Simulation summary

Task: estimate the r²SCAN on HSE06 geometries result for Al on Ga's site next to Li on Ga's site in β-Ga2O3 (space group C2/m) (charge 0, spin 1, on the Ga site with 4 O at a mean 1.84 Å and the Ga site with 6 O at a mean 2.00 Å, about C1 symmetry, nucleus: Ga with 4 O at 1.81 to 1.89 Å, 1.89 Å from the atom with the most spin) (remark: the isotropic part lacks core polarization; in a test radical the isotropic part was over 25% off the all-electron value).
Answer: isotropic ⁶⁹Ga hyperfine coupling a -40.9 MHz and axial ⁶⁹Ga hyperfine coupling b (A∥ = a + 2b) 0.69 MHz

Q: What does r²SCAN on HSE06 geometries give for Mo at an interstitial site in GaN (gallium nitride) (charge +2, spin 1, about Cs symmetry, nucleus: Ga with 4 N at 1.91 to 1.99 Å, 3.87 Å from the atom with the most spin, mean of 2 alike) (remark: the isotropic part lacks core polarization; in a test radical the isotropic part was over 25% off the all-electron value)?
A: The isotropic ⁶⁹Ga hyperfine coupling a is 8.20 MHz and the axial ⁶⁹Ga hyperfine coupling b (A∥ = a + 2b) is 0.62 MHz.

Q: What does r²SCAN on HSE06 geometries give for a defect pair of a substitutional Si impurity at the As site and a substitutional O impurity at the As site in GaAs (gallium arsenide) (charge -1, spin 1/2, about C1 symmetry, nucleus: Ga with 4 As at 2.45 to 2.46 Å, 4.05 Å from the atom with the most spin, the higher in isotropic coupling's size of 2 such) (remark: this charge is never the stable one; the isotropic part lacks core polarization; in a test radical the isotropic part was over 25% off the all-electron value)?
A: The isotropic ⁶⁹Ga hyperfine coupling a is 145 MHz and the axial ⁶⁹Ga hyperfine coupling b (A∥ = a + 2b) is 6.30 MHz.